formula  symmetry  case  method  remark  energy of substitution [eV]
Nb₄InGaB₂  #187  Ge incorporated on the Ga sublattice, substituted fraction x = 1/4  HSE  -  -0.2
Sr₃Ta₂O₇  #139  Bi incorporated on the Ta sublattice, substituted fraction x = 1/4  r²SCAN  -  4.5
MgAg2Zn  Fm-3m  Li substituting for Mg, 1 in 8  r2SCAN+SOC  doubtful  -0.1
Sc₄InGaN₆  #6  C incorporated on the N sublattice (next to 1 In and 5 Sc), substituted fraction x = 1/12  HSE  doubtful: it includes the strain energy of another functional's geometry  4.3
Zr₂S₃  #148  Hf incorporated on the Zr sublattice (site 2 of 3), substituted fraction x = 1/16  r2SCAN+SOC  -  0.2
Ru2B3  P63/mmc  Ta substituting for Ru, 1 in 16  GGA-PBEsol  -  0.4
Ti3Ga2N  P4132  P substituting for N, 1 in 4  GGA-PBEsol  -  1.9
ordered Ge₁.₅Si₂.₅C₃  #1  B incorporated on the C sublattice (site 6 of 6), substituted fraction x = 1/12  r²SCAN  doubtful  -0.4
diiron silicide  #164  Cd incorporated on the Si sublattice, substituted fraction x = 1/12  GGA-PBEsol  -  3.5
Mo₂VSnS₈  #156  Sb incorporated on the Mo sublattice (site 1 of 2), substituted fraction x = 1/6  MACE-MPA-0 (machine-learned potential)  doubtful: it includes the strain energy of another functional's geometry  4.6
cubic zirconium vanadate  #205  Ga incorporated on the Zr sublattice, substituted fraction x = 1/4  GGA-PBEsol  doubtful: the cell isn't fully relaxed  7.4
BaHf₃N₄  #194  Cl incorporated on the N sublattice (3-fold site), substituted fraction x = 1/24  PET-OMat-S (machine-learned potential)  -  1.6
Na3InP2  P21/c  Ge substituting for In (site 1 of 2), 1 in 8  HSE  doubtful: it includes the strain energy of another functional's geometry  1.3
Pt₇Pd  #225  Au incorporated on the Pt sublattice (next to 12 Pt), substituted fraction x = 1/28  optB86b-vdW  doubtful: it includes the strain energy of another functional's geometry  0.4
γ-molybdenum monocarbide  -  N incorporated on the C sublattice, substituted fraction x = 1/18  r2SCAN+SOC  -  -1.3
L12 Pt₃Sn  #221  W incorporated on the Sn sublattice, substituted fraction x = 1/8  GGA-PBEsol  doubtful  1.1
Sr₂HFCl₂  #115  I incorporated on the Cl sublattice, substituted fraction x = 1/16  r²SCAN  -  1.7
stannite Cu₂ZnSiTe₄  #121  Sn incorporated on the Te sublattice, substituted fraction x = 1/16  optPBE-vdW  doubtful: it includes the strain energy of another functional's geometry  1.4
SrScSb  I4/mmm  Zr substituting for Sc, 1 in 10  HSE  doubtful: it includes the strain energy of another functional's geometry  0.3
GdNiAl4Ge2  R-3m  Sn substituting for Ge, 1 in 8  BEEF-vdW  doubtful: it includes the strain energy of another functional's geometry  0.8
β-ditantalum nitride  -  Sc incorporated on the Ta sublattice, substituted fraction x = 1/18  r2SCAN+rVV10  -  -0.9
hexagonal gadolinium oxide  #164  Ti incorporated on the Gd sublattice, substituted fraction x = 1/12  r²SCAN  doubtful: it includes the strain energy of another functional's geometry  2.7
RuCoAl₂  #99  Au incorporated on the Co sublattice (site 3 of 3), substituted fraction x = 1/12  GGA-PBEsol  -  0.3
CuPS  #62  C incorporated on the P sublattice, substituted fraction x = 1/8  HSE  -  2.9